Crystal & Symmetry & System & Functional & Remark & Ratio to the clean film's ballistic conductance (along the same crystal direction) \\
\hline
titanium disilicide (TiSi$_{2}$) & No. 70 & freestanding 0.87 nm (111) film, with a the shortest axis and c the longest, 14 atomic layers, both faces Si-terminated and cut 0.28 Å above the next Si layer, with 4.4 F atoms/nm² adsorbed in an ordered layer on the top face, 300 K, current along [1-10] & PBEsol on rescaled r2SCAN geometries & not checked against measurements; for the clean film: partly reconstructed from the ideal cut & 0.775 \\
niobium arsenide (NbAs) & No. 109 & freestanding 0.69 nm (100) film, 4 atomic layers, with 2.4 O atoms/nm² adsorbed in an ordered layer on the top face, 300 K, current along [001] & PBEsol + non-self-consistent spin-orbit coupling on rescaled r2SCAN geometries & not checked against measurements; a slightly lower magnetic state may exist; for the clean film: a slightly lower magnetic state may exist & 0.689 \\